Simulation summary

[PBEsol+U] LiLa2FeO6 (space group R-3), Ca-on-La substitution (Ca_La), 1 in 8 (remark: not the ground state): net spin moment of the cell = 12.97 μB, largest spin moment on one atom = 2.709 μB
[HSE06] SrPdSb (space group P63/mmc), (11-20) surface, 4.5 Å film: density of states within about 0.4 eV of the Fermi level = 0.662 states/eV per atom
[r2SCAN+D3(BJ)] TaSn2S6 (space group C2/m), 2D slab, 2 layers: work function = 5.55 eV
[PBEsol] Ru4Al3B2 (space group P4/mmm), neutral Al monovacancy (V_Al) (next to 4 Al, 2 B and 8 Ru), 36-atom cell: density of states within about 0.4 eV of the Fermi level = 0.418 states/eV per atom
[MACE-MPA-0 (machine-learned potential)] KLaNb2O6 (space group I-42m) (remark: without LO-TO splitting): highest zone-center phonon frequency = 632 cm-1
[SevenNet-l3i5 (machine-learned potential)] AcLaTl2Te3Se (space group Pm): formation energy = -1.24 eV/atom
[r²SCAN] LaYPS (space group R3m), (11-20) surface, 4.0 Å film: work function = 2.40 eV
[HSE06] Cd2SnGeAs4 (space group I-42m), (100) surface, 14.7 Å film: ionization energy = 5.19 eV